Task: estimate the r²SCAN result for the (0001) surface of trigonal Ni2Be2P in #156 (treated as non-magnetic).
Answer: surface energy 1.71 J/m2

Q: What does r²SCAN give for cubic Cu10Si3 in #215?
A: The theoretical energy gap is 0.00 eV.

Q: What does DD-RSH-CAM with spin-orbit coupling give for Mo16S31 in R3m?
A: The theoretical energy gap is 1.04 eV.

Task: estimate the HSE06 result for rhombohedral LiCu3Ge2O6 in #167.
Answer: theoretical smallest direct gap 2.51 eV